Task: estimate the DFT (r2SCAN) result for MnLiSe₂ [P4/mmm].
Answer: transport spin polarization 100 %, minimum plasma frequency over all directions 3.94 eV, maximum plasma frequency over all directions 4.04 eV, resistivity–MFP product 19.2 10⁻¹⁶ Ω m², resistivity × electron MFP, best axis 19.2 10⁻¹⁶ Ω m² and worst-axis ρλ product 19.3 10⁻¹⁶ Ω m²

Q: What does DFT (r2SCAN) give for Mn₃V₂Si₂ [Immm]?
A: The transport spin polarization is 12 %, the minimum plasma frequency over all directions is 2.55 eV, the maximum plasma frequency over all directions is 3.68 eV, the resistivity–MFP product is 17.6 10⁻¹⁶ Ω m², the resistivity × electron MFP, best axis is 12.3 10⁻¹⁶ Ω m² and the worst-axis ρλ product is 23.8 10⁻¹⁶ Ω m².

Q: What does DFT (r2SCAN) give for Cu₂MnP₂ [P-4m2]?
A: The transport spin polarization is 83 %, the minimum plasma frequency over all directions is 4.65 eV, the maximum plasma frequency over all directions is 5.16 eV, the resistivity–MFP product is 12.7 10⁻¹⁶ Ω m², the resistivity × electron MFP, best axis is 12.3 10⁻¹⁶ Ω m² and the worst-axis ρλ product is 13.7 10⁻¹⁶ Ω m².

Task: estimate the r2SCAN+rVV10 result for CuPt₂Fe₃ [Cmmm].
Answer: transport spin polarization 57 %, root mean square Fermi velocity 5.74 10⁵ m/s, minimum plasma frequency over all directions 5.43 eV, resistivity–MFP product 11.7 10⁻¹⁶ Ω m², resistivity × electron MFP, best axis 10.8 10⁻¹⁶ Ω m² and worst-axis ρλ product 13.1 10⁻¹⁶ Ω m²

Task: estimate the DFT (r2SCAN) result for Mn₂ThSiC [Cmcm].
Answer: transport spin polarization 0.0 %, minimum plasma frequency over all directions 0.48 eV, maximum plasma frequency over all directions 0.99 eV, resistivity–MFP product 184.9 10⁻¹⁶ Ω m², resistivity × electron MFP, best axis 108.3 10⁻¹⁶ Ω m² and worst-axis ρλ product 326.9 10⁻¹⁶ Ω m²

Q: What does DFT (r2SCAN) give for RuFe₂Ge [F-43m]?
A: The transport spin polarization is 37 %, the minimum plasma frequency over all directions is 4.94 eV, the maximum plasma frequency over all directions is 4.94 eV, the resistivity–MFP product is 10.5 10⁻¹⁶ Ω m², the resistivity × electron MFP, best axis is 10.5 10⁻¹⁶ Ω m² and the worst-axis ρλ product is 10.5 10⁻¹⁶ Ω m².

Task: estimate the DFT (r2SCAN) result for Mn₂CsP₂ [I4/mmm].
Answer: transport spin polarization 0.0 %, minimum plasma frequency over all directions 0.58 eV, maximum plasma frequency over all directions 1.95 eV, resistivity–MFP product 36.9 10⁻¹⁶ Ω m², resistivity × electron MFP, best axis 26.1 10⁻¹⁶ Ω m² and worst-axis ρλ product 220.0 10⁻¹⁶ Ω m²

Q: What does DFT (r2SCAN) give for LiMnS2 [I41/amd]?
A: The transport spin polarization is 100 %, the minimum plasma frequency over all directions is 1.30 eV, the maximum plasma frequency over all directions is 4.25 eV, the resistivity–MFP product is 28.5 10⁻¹⁶ Ω m², the resistivity × electron MFP, best axis is 20.0 10⁻¹⁶ Ω m² and the worst-axis ρλ product is 188.7 10⁻¹⁶ Ω m².

Task: estimate the DFT (r2SCAN) result for antiperovskite Fe3RhN [Pm-3m].
Answer: transport spin polarization -10 %, minimum plasma frequency over all directions 3.35 eV, maximum plasma frequency over all directions 3.35 eV, resistivity–MFP product 14.2 10⁻¹⁶ Ω m², resistivity × electron MFP, best axis 14.2 10⁻¹⁶ Ω m² and worst-axis ρλ product 14.2 10⁻¹⁶ Ω m²

Q: What does DFT (r2SCAN) give for SnInPd₄Mn₂ [R-3m]?
A: The transport spin polarization is 34 %, the minimum plasma frequency over all directions is 5.87 eV, the maximum plasma frequency over all directions is 6.47 eV, the resistivity–MFP product is 10.7 10⁻¹⁶ Ω m², the resistivity × electron MFP, best axis is 10.1 10⁻¹⁶ Ω m² and the worst-axis ρλ product is 12.2 10⁻¹⁶ Ω m².

Task: estimate the DFT (r2SCAN) result for Fe3GaN [R-3m].
Answer: transport spin polarization 0.0 %, minimum plasma frequency over all directions 0.75 eV, maximum plasma frequency over all directions 1.64 eV, resistivity–MFP product 61.9 10⁻¹⁶ Ω m², resistivity × electron MFP, best axis 46.8 10⁻¹⁶ Ω m² and worst-axis ρλ product 173.5 10⁻¹⁶ Ω m²

Task: estimate the DFT (r2SCAN) result for L12 Pt₃Mn [Pm-3m].
Answer: transport spin polarization 23 %, minimum plasma frequency over all directions 6.06 eV, maximum plasma frequency over all directions 6.06 eV, resistivity–MFP product 7.9 10⁻¹⁶ Ω m², resistivity × electron MFP, best axis 7.9 10⁻¹⁶ Ω m² and worst-axis ρλ product 7.9 10⁻¹⁶ Ω m²

Q: What does DFT (r2SCAN) give for MnRbSe₂ [I-4m2]?
A: The transport spin polarization is 100 %, the minimum plasma frequency over all directions is 1.30 eV, the maximum plasma frequency over all directions is 2.63 eV, the resistivity–MFP product is 35.6 10⁻¹⁶ Ω m², the resistivity × electron MFP, best axis is 26.7 10⁻¹⁶ Ω m² and the worst-axis ρλ product is 105.5 10⁻¹⁶ Ω m².

Q: What does DFT (r2SCAN) give for Fe₈C [I4/mmm]?
A: The transport spin polarization is 48 %, the minimum plasma frequency over all directions is 4.23 eV, the maximum plasma frequency over all directions is 4.62 eV, the resistivity–MFP product is 12.5 10⁻¹⁶ Ω m², the resistivity × electron MFP, best axis is 11.8 10⁻¹⁶ Ω m² and the worst-axis ρλ product is 12.9 10⁻¹⁶ Ω m².

Q: What does DFT (r2SCAN) give for gamma′-Fe4N [Pm-3m]?
A: The transport spin polarization is 28 %, the minimum plasma frequency over all directions is 3.24 eV, the maximum plasma frequency over all directions is 3.24 eV, the resistivity–MFP product is 17.0 10⁻¹⁶ Ω m², the resistivity × electron MFP, best axis is 17.0 10⁻¹⁶ Ω m² and the worst-axis ρλ product is 17.0 10⁻¹⁶ Ω m².

Q: What does DFT (r2SCAN) give for Fe₃Ti [Fm-3m]?
A: The transport spin polarization is -11 %, the minimum plasma frequency over all directions is 4.72 eV, the maximum plasma frequency over all directions is 4.72 eV, the resistivity–MFP product is 10.3 10⁻¹⁶ Ω m², the resistivity × electron MFP, best axis is 10.3 10⁻¹⁶ Ω m² and the worst-axis ρλ product is 10.3 10⁻¹⁶ Ω m².

Task: estimate the DFT (r2SCAN) result for MgZr3Fe8 [R3m].
Answer: transport spin polarization 47 %, minimum plasma frequency over all directions 2.38 eV, maximum plasma frequency over all directions 2.63 eV, resistivity–MFP product 25.3 10⁻¹⁶ Ω m², resistivity × electron MFP, best axis 23.8 10⁻¹⁶ Ω m² and worst-axis ρλ product 28.8 10⁻¹⁶ Ω m²

Q: What does DFT (r2SCAN) give for FeH [F-43m]?
A: The transport spin polarization is 58 %, the minimum plasma frequency over all directions is 5.46 eV, the maximum plasma frequency over all directions is 5.46 eV, the resistivity–MFP product is 8.6 10⁻¹⁶ Ω m², the resistivity × electron MFP, best axis is 8.6 10⁻¹⁶ Ω m² and the worst-axis ρλ product is 8.6 10⁻¹⁶ Ω m².

Q: What does DFT (r2SCAN) give for Fe₃V₃C [Fd-3m]?
A: The transport spin polarization is 3 %, the minimum plasma frequency over all directions is 2.19 eV, the maximum plasma frequency over all directions is 2.19 eV, the resistivity–MFP product is 18.9 10⁻¹⁶ Ω m², the resistivity × electron MFP, best axis is 18.9 10⁻¹⁶ Ω m² and the worst-axis ρλ product is 18.9 10⁻¹⁶ Ω m².

Task: estimate the DFT (r2SCAN) result for CaMn2Pt3 [P6/mmm].
Answer: transport spin polarization 0.0 %, minimum plasma frequency over all directions 3.77 eV, maximum plasma frequency over all directions 4.41 eV, resistivity–MFP product 13.6 10⁻¹⁶ Ω m², resistivity × electron MFP, best axis 12.3 10⁻¹⁶ Ω m² and worst-axis ρλ product 17.3 10⁻¹⁶ Ω m²

Q: What does DFT (r2SCAN) give for antiperovskite PdCo₃N?
A: The transport spin polarization is 4 %, the minimum plasma frequency over all directions is 2.92 eV, the maximum plasma frequency over all directions is 2.92 eV, the resistivity–MFP product is 14.6 10⁻¹⁶ Ω m², the resistivity × electron MFP, best axis is 14.6 10⁻¹⁶ Ω m² and the worst-axis ρλ product is 14.6 10⁻¹⁶ Ω m².

Q: What does DFT (r2SCAN) give for Mn₂WB₄ [Immm]?
A: The transport spin polarization is -16 %, the minimum plasma frequency over all directions is 4.21 eV, the maximum plasma frequency over all directions is 4.83 eV, the resistivity–MFP product is 11.9 10⁻¹⁶ Ω m², the resistivity × electron MFP, best axis is 10.5 10⁻¹⁶ Ω m² and the worst-axis ρλ product is 14.6 10⁻¹⁶ Ω m².

Task: estimate the DFT (r2SCAN) result for MnNbSi [P-62m].
Answer: transport spin polarization 0.0 %, minimum plasma frequency over all directions 1.79 eV, maximum plasma frequency over all directions 1.83 eV, resistivity–MFP product 28.5 10⁻¹⁶ Ω m², resistivity × electron MFP, best axis 27.6 10⁻¹⁶ Ω m² and worst-axis ρλ product 29.0 10⁻¹⁶ Ω m²

Q: What does DFT (r2SCAN) give for Al₃Mn₂Th [P6/mmm]?
A: The transport spin polarization is 22 %, the minimum plasma frequency over all directions is 3.74 eV, the maximum plasma frequency over all directions is 4.36 eV, the resistivity–MFP product is 15.9 10⁻¹⁶ Ω m², the resistivity × electron MFP, best axis is 14.9 10⁻¹⁶ Ω m² and the worst-axis ρλ product is 18.6 10⁻¹⁶ Ω m².